{"compound": "a rearranged form of fluorinated α-Al2O3(1-102), with terminal F and bridging F, after adsorbing 1.6 HF per nm²", "system": "1.22 nm² cell", "method": "r²SCAN+rVV10", "remark": "a rebuilt layer, which a real surface needn't reach; from a provisional projection", "mean ICOHP of the intact back bonds to Al before the modification (surface O bonded to 1 H of the added atoms) [eV]": -6.64, "mean ICOHP of the intact back bonds to Al after the modification (surface O bonded to 1 H of the added atoms) [eV]": -5.95}